{"formula": "ZrSi2", "sg": "Cmcm, #63", "case": "helium trapped by the silicon vacancy, the lowest of the inequivalent Si sites", "xc": "r2SCAN", "remark": "not checked against measurements", "log10 of the vacancy-to-host-atom ratio at which half of the helium is trapped at 100 °C": -25.9, "log10 of the vacancy-to-host-atom ratio at which half of the helium is trapped at 400 °C": -14.9, "log10 of the vacancy-to-host-atom ratio at which half of the helium is trapped at 800 °C": -9.8}
{"formula": "HfN", "sg": "Fm-3m", "case": "He trapped at a vacancy of Hf", "xc": "r2SCAN", "remark": "not checked against measurements", "log10 of the vacancy-to-host-atom ratio at which half of the helium is trapped at 100 °C": -49.5, "log10 of the vacancy-to-host-atom ratio at which half of the helium is trapped at 400 °C": -27.6, "log10 of the vacancy-to-host-atom ratio at which half of the helium is trapped at 800 °C": -17.5}
{"formula": "WN", "sg": "Pm-3m, #221", "case": "helium trapped by the tungsten vacancy", "xc": "r2SCAN", "remark": "not checked against measurements", "log10 of the vacancy-to-host-atom ratio at which half of the helium is trapped at 100 °C": -4.7, "log10 of the vacancy-to-host-atom ratio at which half of the helium is trapped at 400 °C": -3.1, "log10 of the vacancy-to-host-atom ratio at which half of the helium is trapped at 800 °C": -2.3}